Crystal & Space group & Case & Functional & Remark & Result \\
\hline
ZnCu3MnHf & R3m & - & r²SCAN & not the ground state & DOS within ~0.4 eV of E_F 0.599 states/eV per atom; spin polarisation near the Fermi level -38.88 %; frequency of the highest optical mode at Γ in the computed cell 352.8 cm-1; max. atomic spin moment m_s 3.537 μ_B \\
Al2In2AsSb3 & P-4m2 & - & GGA-PBEsol & - & lowest q = 0 optical phonon frequency ν_opt (minus sign if imaginary) 42.76 cm-1 \\
scandium(III) sulfide & R-3c & -0.8% biaxial strain in the (11-20) plane & r²SCAN & - & static relative permittivity 20.1 \\
TiZrSr2O6 & C2/m & +0.8% biaxial strain in the (001) plane & GGA-PBEsol & - & mean atomic volume 12.9 A^3/atom \\
InGa2AlAs4 & P3m1 & - & r²SCAN & - & theoretical density 4.991 g/cm³; mean nearest-neighbour (NN) spacing 2.478 angstrom; unit-cell edge length a 4.072 angstrom; cell length c 13.46 angstrom; mean distance between the arsenic site and the 4 closest atoms 2.505 angstrom \\
V2Al3 & C2/m & - & HISS & - & DOS within ~0.2 eV of E_F 0.206 states/eV per atom \\
alpha-O & C2/m & at 1.5 GPa & HSE06+D3(BJ) & - & calculated band gap E_g 4.33 eV \\
TiLaN2 & R-3m & - & AM05 & - & DOS within ~0.2 eV of E_F 0.302 states/eV per atom; mean Fermi speed 6.322 10⁵ m/s \\